Simulation summary

crystal & space group & case & theory & remark & result \\
\hline
anatase titanium dioxide & I4₁/amd, no. 141 & N–H complex (N_O–Hᵢ), minimum-energy configuration at every charge state & DD-r²SCAN & not checked against measurements & lowest principal elastic dipole moment at charge 0 (positive sign: defect expands the lattice) 1.5 eV; P_2 (q = 0), elastic dipole tensor eigenvalue with P_1 ≤ P_2 ≤ P_3 (positive for expansion) 3.2 eV; largest eigenvalue of the defect force-dipole tensor at charge 0 (positive when the defect expands the lattice) 5.4 eV \\
o-hafnium oxide & Pca2₁, no. 29 & Hf monovacancy (V_Hf), minimum-energy configuration at every charge state & DD-r²SCAN & not checked against measurements & lowest principal value of the elastic dipole tensor for q = -2, E_F = E_VBM (positive = expansive) -2.0 eV; P_2 (principal elastic dipole components ordered P_1 ≤ P_2 ≤ P_3, positive = expansive), q = -2, E_F = E_VBM 8.5 eV; P_1 in the -2 charge state for E_F = E_v (elastic dipole principal values ordered P_1 ≥ P_2 ≥ P_3, positive for dilatation of the crystal) 18.7 eV \\